Computed values

formula; theory; remark; shortest interatomic distance to Zn at the top of the lowest hopping barrier [Å]; adatom height at the transition state of the easiest hop, relative to the clean surface's outermost atom [Å]; Bader charge at the saddle point of the lowest-barrier hop [e]; adatom spin moment magnitude (Hirshfeld) at the lowest-barrier hopping saddle point [μ_B]
individual Re atom on the (0001) surface of Zn; r2SCAN+rVV10; functionals disagree on its spin; 2.52; 1.89; -0.21; 3.39